Q: What does MACE-MPA-0 (machine-learned potential) give for YInAlN3 [P21] (+2.4% shear strain between [100] and [010])?
A: The E_strained − E_unstrained is 1.616 meV/atom and the shearing stress is 1.479 GPa.

Q: What does DFT (PBEsol) give for YSeH [P-6m2] (+2.4% uniaxial strain along [11-20])?
A: The E_strained − E_unstrained is 4.202 meV/atom and the tension-positive uniaxial stress is 3.742 GPa.

Task: estimate the PET-OMAD-S (machine-learned potential) result for ordered Zr0.5Ti0.5Si [Pmn21] (biaxially strained by -1.5% in the (001) plane).
Answer: E_strained − E_unstrained 7.020 meV/atom and avg. in-plane stress (+ = tension) -4.849 GPa

Q: What does PET-OMAD-S (machine-learned potential) give for ordered Hf0.8Ti0.2N [C2/m] (applied [010]–[001] shear of +3%)?
A: The E_strained − E_unstrained is 6.195 meV/atom and the shearing stress is 5.964 GPa.

Task: estimate the DFT (PBEsol) result for Cu2InGaO4 [P-3m1] (uniaxial strain ε = +1% along [0001]).
Answer: E_strained − E_unstrained 1.211 meV/atom and tension-positive uniaxial stress 3.231 GPa

Q: What does vdW-DF-cx give for 2H-Si0.5Ge0.5 ((0001) in-plane biaxial strain of +3.6%, no out-of-plane cell relaxation)?
A: The E_strained − E_unstrained is 32.52 meV/atom and the avg. in-plane stress (+ = tension) is 6.132 GPa.

Q: What does DFT (r2SCAN) give for K6Si2O7 [P21/c] (uniaxial strain ε = +1.6% along [010])?
A: The E_strained − E_unstrained is 0.826 meV/atom and the tension-positive uniaxial stress is 0.965 GPa.

Q: What does DFT (PBEsol) give for rhombohedral Sb (uniaxial strain ε = -0.75% along [0001])?
A: The E_strained − E_unstrained is 0.380 meV/atom and the tension-positive uniaxial stress is -0.311 GPa.

Q: What does rev-vdW-DF2 give for ordered W0.5Mo0.5Se2 [P-6m2] (biaxially strained by -1% in the (0001) plane)?
A: The E_strained − E_unstrained is 3.060 meV/atom and the avg. in-plane stress (+ = tension) is -2.295 GPa.

Q: What does GFN1-xTB (tight binding) give for In6N5P [P3m1] (+1.6% biaxial strain in the (0001) plane, other dimensions held)?
A: The E_strained − E_unstrained is 4.504 meV/atom and the avg. in-plane stress (+ = tension) is 2.325 GPa.

Task: estimate the DFT (PBEsol) result for ordered Ge0.75Si0.25 [P-4m2] (uniaxial strain ε = -1% along [001]).
Answer: E_strained − E_unstrained 0.695 meV/atom and tension-positive uniaxial stress -0.975 GPa

Q: What does MACE-MPA-0 (machine-learned potential) give for WMoN2 [P3m1] (+2.25% uniaxial strain along [0001], other dimensions held)?
A: The E_strained − E_unstrained is 6.016 meV/atom and the tension-positive uniaxial stress is 6.987 GPa.

Q: What does PET-OMAD-S (machine-learned potential) give for tetragonal Pt2Si (biaxially strained by +0.5% in the (001) plane) (remark: doubtful)?
A: The E_strained − E_unstrained is 0.393 meV/atom and the avg. in-plane stress (+ = tension) is 0.888 GPa.

Task: estimate the PW91 result for zinc-blende AlN (ε = +2.4% along [111], all other strain components zero).
Answer: E_strained − E_unstrained 8.091 meV/atom and tension-positive uniaxial stress 9.930 GPa

Q: What does CHGNet 0.3.0 (machine-learned potential) give for matlockite-type BaFI [P4/nmm] (uniaxial strain ε = +0.8% along [100])?
A: The E_strained − E_unstrained is 0.160 meV/atom and the tension-positive uniaxial stress is 0.209 GPa.

Task: estimate the rev-vdW-DF2 result for Al3B5N8 [C2] (+1.5% biaxial strain in the (100) plane).
Answer: E_strained − E_unstrained 7.096 meV/atom and avg. in-plane stress (+ = tension) 8.901 GPa

Task: estimate the PET-MAD-S 1.6+D3(BJ) (machine-learned potential) result for ordered MoS0.5Se1.5 [P-6m2] (biaxially strained by -1.5% in the (0001) plane).
Answer: E_strained − E_unstrained 5.859 meV/atom and avg. in-plane stress (+ = tension) -3.268 GPa

Task: estimate the MACE-MPA-0 (machine-learned potential) result for ordered Sr0.5Ca0.5O [R-3m] (uniaxial strain ε = -2.4% along [0001]).
Answer: E_strained − E_unstrained 4.521 meV/atom and tension-positive uniaxial stress -3.765 GPa

Q: What does DFT (LDA) give for Nb2W2Se7Te [Cm] (+1.5% biaxial strain in the (100) plane)?
A: The E_strained − E_unstrained is 5.806 meV/atom and the avg. in-plane stress (+ = tension) is 2.967 GPa.

Q: What does MACE-MPA-0 (machine-learned potential) give for TiTaCo2Si2 [Pmn21] (+1.5% uniaxial strain along [001])?
A: The E_strained − E_unstrained is 2.268 meV/atom and the tension-positive uniaxial stress is 3.686 GPa.

Q: What does PET-OMat-S (machine-learned potential) give for ZnTe ((001) in-plane biaxial strain of +1%, no out-of-plane cell relaxation)?
A: The E_strained − E_unstrained is 1.567 meV/atom and the avg. in-plane stress (+ = tension) is 0.827 GPa.

Q: What does DFT (PBE) give for ZnSnO3 [C2/m] (+1.5% shear strain between [100] and [010])?
A: The E_strained − E_unstrained is 0.569 meV/atom and the shearing stress is 0.950 GPa.

Q: What does PET-OMat-S (machine-learned potential) give for Y2Sc3N5 [R-3m] ((0001) in-plane biaxial strain of -4.5%, no out-of-plane cell relaxation)?
A: The E_strained − E_unstrained is 78.80 meV/atom and the avg. in-plane stress (+ = tension) is -24.08 GPa.

Task: estimate the PET-OMat-S+D3(BJ) (machine-learned potential) result for W4SSe6Te [Cm] (-1.5% biaxial strain in the (100) plane).
Answer: E_strained − E_unstrained 6.213 meV/atom and avg. in-plane stress (+ = tension) -3.362 GPa

Task: estimate the PBE+D3(BJ) result for WMoS3Se [P3m1] (biaxially strained by -1% in the (0001) plane).
Answer: E_strained − E_unstrained 3.110 meV/atom and avg. in-plane stress (+ = tension) -2.842 GPa

Q: What does GFN1-xTB (tight binding) give for Ti5WC3 [Cm] (applied [010]–[100] shear of +2.25%)?
A: The E_strained − E_unstrained is 1.920 meV/atom and the shearing stress is 2.280 GPa.

Task: estimate the MACE-MPA-0 (machine-learned potential) result for ZrNiSi2 [Pmn21] (biaxially strained by -1% in the (010) plane).
Answer: E_strained − E_unstrained 2.052 meV/atom and avg. in-plane stress (+ = tension) -2.322 GPa

Task: estimate the DFT (PBE) result for Ge7C [P3m1] (+4.5% shear strain between [0001] and [1-100]).
Answer: E_strained − E_unstrained 5.676 meV/atom and shearing stress 1.896 GPa

Task: estimate the DFT (PBEsol) result for In2Ga3AlAs6 [Cm] (biaxially strained by +1% in the (001) plane).
Answer: E_strained − E_unstrained 1.698 meV/atom and avg. in-plane stress (+ = tension) 1.104 GPa

Task: estimate the PBE+D3(BJ) result for CdI2-type NiO2 ((0001) in-plane biaxial strain of +1%, no out-of-plane cell relaxation).
Answer: E_strained − E_unstrained 2.175 meV/atom and avg. in-plane stress (+ = tension) 3.855 GPa

Q: What does PET-MAD-S 1.6 (machine-learned potential) give for BiAlO3 [R3m] (biaxially strained by -1% in the (0001) plane)?
A: The E_strained − E_unstrained is 2.708 meV/atom and the avg. in-plane stress (+ = tension) is -3.990 GPa.

Q: What does DFT (PBE) give for W2MoO9 [Cmmm] ((001) in-plane biaxial strain of +1%, no out-of-plane cell relaxation)?
A: The E_strained − E_unstrained is 3.790 meV/atom and the avg. in-plane stress (+ = tension) is 4.252 GPa.